First-principles data

compound; system; theory; remark; bond dissociation energy at 0 K [eV]
the gas-phase dissociation Fe(dmbd)(CO)3 → Fe(CO)3 + dmbd; dmbd: 2,3-dimethylbutadiene; r²SCAN-D4//ωB97X-D3(BJ); "not checked against measurements; the double hybrid and the other functionals disagree"; 2.78